compound, space group, method, remark, result
monoclinic Pr2Cu2Cd, C2/m, r2SCAN meta-GGA, -, density of states at the Fermi energy 0.80 per eV per atom
orthorhombic BaYMnO4, Pnma, r2SCAN+U, -, energy separation to the next valence band of the same spin 0.00 eV
monoclinic Ba2AgAl, P21/m, r2SCAN meta-GGA, -, density of states at the Fermi energy 0.48 per eV per atom
tetragonal U2Ni3CuSi4, P-4m2, r2SCAN meta-GGA, -, number of electrons in occupied 3d states per Cu atom 9.6; normalized first moment of the occupied Cu 3d projected density of states about E_F -3.92 eV; number of electrons in occupied 3p states per Si atom 2.9; normalized first moment of the occupied Si 3p projected density of states about E_F -3.57 eV
Sc4C2BiS, P-6m2, r2SCAN meta-GGA, -, interband ε_2 at 0.5 eV 14; interband ε_2 at 0.75 eV 17; interband ε_2 at 1 eV 28; interband ε_2 at 1.25 eV 10; interband ε_2 at 1.5 eV 5.9; interband ε_2 at 2 eV 12
Mn2Al3Si2, Cm, r2SCAN meta-GGA, -, mean atomic volume 13.2 Å³/atom
cubic NiP2, Pa-3, r2SCAN meta-GGA, "metallic, and in good metals electrons carry most of the heat", Pugh's ductility index (B/G) 1.30; P-wave velocity V_P 7.99 km s⁻¹; transverse elastic wave velocity v_t 4.93 km s⁻¹; mean sound velocity v_m 5.43 km s⁻¹; Debye characteristic temperature 681 K; minimum lattice thermal conductivity κ_min 1.8 W m-1 K-1
rhombohedral RbBiSeS, R3m, r2SCAN shifted to the HSE06 gap + SOC, -, "calculated onset–gap separation (E_onset − E_gap) 0.40 eV; photon energy hν at the 10 per micron onset of direct absorption 2.03 eV; direct absorption coefficient at 589 nm 15 per μm; ideal solar cell efficiency η (thickness L = 0.5 μm, direct absorption) 20.1 %"
SmBr2F, R3m, HSE06 hybrid DFT, 4f levels left out, calculated smallest direct gap 4.97 eV
orthorhombic YFeAl, Amm2, r2SCAN meta-GGA, -, bulk modulus K 82 GPa
Ba2PoO, P4/nmm, r2SCAN+rVV10, -, valence-band separation E_v1 − E_v2 0.00 eV
hexagonal Nb2Ni3Al, P63/mmc, r2SCAN meta-GGA, -, bare conduction-electron plasma energy E_p 3.38 eV; minimum unscreened plasma energy over polarizations 3.25 eV; energy of the lowest plasmon mode 18.76 eV; −ε′/ε″ (633 nm) 0.03; solar-weighted absorptance of an optically thick sample 38 %; VLT (10 nm film) 16 %
trigonal NiSnTeO6, P-31c, r2SCAN+U, -, d_NN(Te–O) 1.93 angstrom; d_NN(Sn–O) 2.06 angstrom; d_NN(Ni–O) 2.15 angstrom
monoclinic TlPrP2Se6, P21/c, r2SCAN+rVV10, -, effective mass of electrons 1.40 m₀
orthorhombic BaSrInSn, Amm2, r2SCAN meta-GGA, -, calculated band gap in the presence of spin-orbit coupling 0.00 eV
orthorhombic NdRh3Si2, Imma, r2SCAN meta-GGA, -, ΔH_f -1.11 eV per atom